GeSe (germanium selenide) (Ibam), at 2 GPa; GGA-PBE; density of states within about 0.4 eV of the Fermi energy 0.220 states/eV per atom; H − HB1 103.8 meV per atom
TiVGe2Si2 (F222), -1.6% uniaxial strain along [100]; GGA-PBE; density of states within about 0.2 eV of the Fermi energy 0.365 states/eV per atom; energy relative to the unstrained structure 3.237 meV per atom; axial stress under uniaxial loading (tensile positive) -4.553 GPa
Nb6Cr3Ni3C2 (Imm2); GGA-PBE; magnetic moment per atom 0.00 Bohr magnetons per atom
Ni4MgSi (P-6m2); GGA-PBEsol; calculated VBM–CBM gap 0.00 eV
MgSnN2 (magnesium tin nitride) (R3m); GGA-PBEsol; Hill-averaged shear modulus GH 54.36 GPa; Hill-averaged Young's modulus 142.1 GPa; second-order elastic constant C11 225.3 GPa; second-order elastic constant C12 90.07 GPa; second-order elastic constant C13 60.44 GPa; second-order elastic constant C33 230.5 GPa
K2NiF4-type dicalcium silicate, +2% biaxial strain in the (110) plane, other dimensions held; GGA-PBEsol; average nearest-neighbour interatomic distance 1.971 angstrom; shortest Ca–neighbor distance in the first coordination shell 2.367 angstrom; maximum first-shell bond length around calcium 2.576 angstrom
GaMgInO4 (R3m), at 7.5 GPa; LDA; calculated min. direct gap 2.395 eV
Sn3Si5 (R3m), +2.4% biaxial strain in the (0001) plane, other dimensions held; MACE-MPA-0 (machine-learned potential); energy relative to the unstrained structure 13.81 meV per atom; average in-plane normal stress (+ tensile, − compressive) 3.355 GPa
halite (sodium chloride), +2% uniaxial strain along [001]; GGA-PBEsol; energy relative to the unstrained structure 0.991 meV per atom; axial stress under uniaxial loading (tensile positive) 0.930 GPa
Mg6SeTe5 (P3m1); GGA-PBE; volume per atom 33.1 Å3/atom
Ga2Al2SbAs3 (R3m); GGA-PBE; frequency of the lowest Γ-point optical mode (negative values denote imaginary frequencies) 42.78 cm-1
Au6CdZrSe6 (R3); WC+SOC; electron effective mass m* 0.20 mₑ